First-principles data

According to r2SCAN, amorphous Co0.74Ge0.13Sc0.13 (remark: a learned potential made the glass) has a density of 7.673 g/cm³, a mean coordination of 12.4, a mean bond length of 2.619 Å and a formation energy of -0.0626 eV/atom. According to r²SCAN with HSE06's shift, amorphous Se0.89In0.06Ge0.05 (remark: a learned potential made the glass; this method failed a lab check: Tauc gap, between like materials) has a calculated Tauc gap of 1.39 eV. At the r²SCAN+rVV10 level, amorphous Ge40As6Te54 (remark: a learned potential made the glass) shows a density of 5.486 g/cm³, a Young's modulus of 28.2 GPa, a mean coordination of 2.86, a mean bond length of 2.674 Å and a formation energy of 0.0670 eV/atom. At the r²SCAN with HSE06's shift level, amorphous Si0.74P0.19Ge0.07O2.1 (remark: a learned potential made the glass) shows a calculated Tauc gap of 6.46 eV and a refractive index at 633 nm of 1.467. At the r2SCAN level, amorphous Y30Ta26Ti26Al18 oxide (remark: a learned potential made the glass) shows a static dielectric constant of 19.0. At the r2SCAN level, melt-quenched amorphous 25ZrO2-14ZnO-6HfO2-55TeO2 (mol%) (remark: a learned potential made the glass) shows a static dielectric constant of 18.6. At the r2SCAN level, amorphous Ge34Ga20Te30Se16 (remark: a learned potential made the glass) shows a static dielectric constant of 18.0. At the r2SCAN level, amorphous Al0.64Sr0.22Hf0.07Si0.07O1.46 (remark: a learned potential made the glass) shows a static dielectric constant of 9.87. At the HSE06 level, amorphous Te0.552Ge0.18Se0.138Ga0.13 (remark: a learned potential made the glass) shows a calculated gap without tail states of 1.41 eV. At the r²SCAN+rVV10 level, amorphous tin indium zinc oxide (In/(Sn+In+Zn) = 0.2, Zn/(Sn+In+Zn) = 0.1) (remark: a learned potential made the glass) shows a density of 6.545 g/cm³, a Young's modulus of 116 GPa, a mean coordination of the cations of 5.68, a mean bond length of 2.077 Å and a formation energy of -1.73 eV/atom. According to r²SCAN with HSE06's shift, amorphous Hf0.53Sc0.47O1.77 (remark: a learned potential made the glass) has a calculated Tauc gap of 5.43 eV and a refractive index at 633 nm of 2.086. According to r2SCAN, amorphous Al0.9Mg0.1Ox (remark: a learned potential made the glass) has a static dielectric constant of 8.88. At the r²SCAN+rVV10 level, amorphous Sb0.49Te0.29Se0.22 (remark: a learned potential made the glass) shows a density of 5.743 g/cm³, a Young's modulus of 21.8 GPa, a mean coordination of 2.74, a mean bond length of 2.823 Å and a formation energy of -0.0450 eV/atom. According to r²SCAN+rVV10, amorphous In0.77Zn0.1Al0.08Ga0.05Ox (remark: a learned potential made the glass) has a density of 6.448 g/cm³, a Young's modulus of 109 GPa, a mean coordination of the cations of 5.27, a mean bond length of 2.107 Å and a formation energy of -1.88 eV/atom. According to r²SCAN with HSE06's shift, amorphous Hf0.77Y0.23Ox (remark: a learned potential made the glass) has a calculated Tauc gap of 5.45 eV and a refractive index at 633 nm of 2.062. At the r²SCAN+rVV10 level, melt-quenched amorphous 50HfO2-37MgO-13TiO2 (mol%) (remark: a learned potential made the glass) shows a density of 7.009 g/cm³, a Young's modulus of 143 GPa, a mean coordination of the cations of 5.79, a mean bond length of 2.059 Å and a formation energy of -3.45 eV/atom. According to r²SCAN+rVV10, amorphous silicon-boron-carbon (35 at.% Si, 49 at.% B and 16 at.% C, ρ = 2.218 g/cm³) (remark: a learned potential made the glass) has a Young's modulus of 160 GPa, a mean coordination of 4.37, a mean bond length of 1.935 Å, a formation energy of 0.358 eV/atom and a pressure of -6.6 GPa. At the r2SCAN level, amorphous Se0.76As0.13Ge0.11 (remark: a learned potential made the glass) shows a static dielectric constant of 8.22. According to r2SCAN, amorphous Si0.54Ca0.46O1.54 (remark: a learned potential made the glass) has a static dielectric constant of 8.04. At the r²SCAN+rVV10 level, amorphous C66Si26B8 at 2.548 g/cm³ (remark: a learned potential made the glass) shows a Young's modulus of 253 GPa, a mean bond length of 1.738 Å, a formation energy of 0.425 eV/atom and a pressure of -1.8 GPa. At the r2SCAN level, amorphous Te0.39Se0.34Ge0.27 (remark: a learned potential made the glass) shows a static dielectric constant of 14.0. According to r²SCAN+rVV10, amorphous Zn0.64Ga0.31Si0.05O1.2 (remark: a learned potential made the glass) has a density of 5.144 g/cm³, a Young's modulus of 89.5 GPa, a mean coordination of the cations of 4.22, a mean bond length of 1.931 Å and a formation energy of -1.81 eV/atom. According to r²SCAN+rVV10, amorphous Si52B48 oxynitride with 52% N (remark: a learned potential made the glass) has a density of 2.352 g/cm³, a Young's modulus of 115 GPa, a mean coordination of the cations of 3.50, a mean bond length of 1.582 Å and a formation energy of -1.75 eV/atom. According to r²SCAN+rVV10, amorphous B3H (ρ = 2.187 g/cm³) (remark: a learned potential made the glass) has a Young's modulus of 286 GPa, a mean coordination of 6.19, a mean bond length of 1.755 Å, a formation energy of 0.147 eV/atom and a pressure of 15 GPa.